Crystal  Symmetry  Functional  Surface energy [J/m2]
(110) V6CrSi surface  Pm-3, No. 200  DFT (r2SCAN)  2.91